Calculated properties

Formula, Space group, Theory, Result
tetragonal CeCu2F8Tl, "I422, tetragonal", r²SCAN+U shifted to the HSE06 gap, refractive index at 589 nm (E ⊥ c) 1.37; c-axis refractive index at 589 nm 0.86
orthorhombic NNa5O4W, "Cmc21, orthorhombic", r²SCAN shifted to the HSE06 gap, refractive index n along [100] at λ = 589 nm 1.81; refractive index at 589 nm for light polarized along b 1.89; c-axis refractive index at 589 nm 1.81
monoclinic Br6GaRb2Tl3, "C2/m, monoclinic", r²SCAN+rVV10 shifted to the HSE06 gap, refractive index n for 589 nm light polarised almost normal to the a–b plane 2.09; refractive index at 589 nm for light polarized along b 2.10; refractive index at 589 nm for light polarized at 5° to a 2.11
GaAl2Te3, C2/m, r²SCAN+rVV10 shifted to the HSE06 gap, principal index of refraction at λ = 589 nm with vibration direction 35° from c 3.11; refractive index at 589 nm for light polarized along b 3.13; refractive index at 589 nm for light polarized at 51° to a 3.20
monoclinic FO2SeTl, "P21/m, monoclinic", r²SCAN+rVV10 shifted to the HSE06 gap, "principal index of refraction at λ = 589 nm with vibration direction 9° from c 1.88; refractive index (589 nm, nearly ⊥ bc plane) 1.96; refractive index at 589 nm for light polarized along b 2.04"
monoclinic C8H12N6O7, "P21, monoclinic", r²SCAN+rVV10 shifted to the HSE06 gap, refractive index along a* (λ = 589 nm) 1.68; refractive index at 589 nm for light polarized along b 1.72; c-axis refractive index at 589 nm 1.89
triclinic C7H10B2O5, "P-1, triclinic", r²SCAN+rVV10 shifted to the HSE06 gap, refractive index at 589 nm for light polarized at 53° to a 1.50; refractive index for 589 nm light polarised at an angle of 49° to the b-axis 1.81; principal index of refraction at λ = 589 nm with vibration direction 35° from c 1.85
anti-Ruddlesden-Popper Ba4Bi2O, -, r²SCAN shifted to the HSE06 gap+SOC, refractive index at 589 nm (E ⊥ c) 3.25; c-axis refractive index at 589 nm 3.56
K2PdAt4, P4/mmm, r²SCAN+rVV10 shifted to the HSE06 gap, refractive index at 589 nm (E ⊥ c) 2.79; c-axis refractive index at 589 nm 1.89
monoclinic FeO4Ru, "P21/c, monoclinic", r²SCAN+U shifted to the HSE06 gap, refractive index at 589 nm for light polarized along b 3.61; refractive index at 589 nm for light polarized at 42° to a 3.49; principal index of refraction at λ = 589 nm with vibration direction 19° from c 3.83
monoclinic AmO5SiTi, "Cc, monoclinic", r²SCAN+U shifted to the HSE06 gap, "refractive index (589 nm, nearly ⊥ bc plane) 1.11; refractive index at 589 nm for light polarized along b 1.82; principal index of refraction at λ = 589 nm with vibration direction 4° from c 2.19"
monoclinic C6H15N3O7, "P21, monoclinic", r²SCAN+rVV10 shifted to the HSE06 gap, refractive index at 589 nm for light polarized at 8° to a 1.51; refractive index at 589 nm for light polarized along b 1.62; refractive index n for 589 nm light polarised almost normal to the a–b plane 1.62
monoclinic EuFMoO4, "P21/c, monoclinic", r²SCAN shifted to the HSE06 gap, refractive index at 589 nm for light polarized at 11° to a 1.89; principal index of refraction at λ = 589 nm with vibration direction 34° from c 1.93; refractive index at 589 nm for light polarized along b 1.94
triclinic O5SiVZn, "P-1, triclinic", r²SCAN+U shifted to the HSE06 gap, refractive index for 589 nm light polarised at an angle of 11° to the b-axis 1.94; refractive index at 589 nm for light polarized at 45° to a 2.12; principal index of refraction at λ = 589 nm with vibration direction 20° from c 2.28
triclinic Cl8Cu2HfNa, "P-1, triclinic", r²SCAN+rVV10 shifted to the HSE06 gap, refractive index n for 589 nm light polarised almost normal to the a–b plane 1.62; refractive index at 589 nm for light polarized at 40° to a 1.82; refractive index for 589 nm light polarised at an angle of 14° to the b-axis 1.85
C10H21NO3, P21, r²SCAN+rVV10 shifted to the HSE06 gap, "principal index of refraction at λ = 589 nm with vibration direction 3° from c 1.59; refractive index at 589 nm for light polarized along b 1.60; refractive index (589 nm, nearly ⊥ bc plane) 1.60"